Computed values

DFT-r2SCAN predicts that AgIrF5 (C2/c) has a separation of the two highest valence bands in the VBM spin channel of 0.00 eV.
DFT-r2SCAN gives BaNi5InP2 (barium nickel indium phosphide) (P4/mmm) a Ba 5p orbital occupancy per atom of 6.0, an occupied Ba 5p band centre relative to EF of -13.71 eV, a Ni 3d orbital occupancy per atom of 8.9, an occupied Ni 3d band centre relative to EF of -1.93 eV, an In 5s orbital occupancy per atom of 1.3 and an occupied In 5s band centre relative to EF of -6.91 eV.
DFT-r2SCAN gives LaIrPd2Al4 (R-3m) a reflectivity (450 nm) of 44 %, a reflectivity (550 nm) of 51 %, a reflectivity (633 nm) of 51 % and a reflectivity (650 nm) of 52 %.
r2SCAN+rVV10 gives Ba2SbS3 (Immm) an average volume per atom of 29.2 Å³ per atom.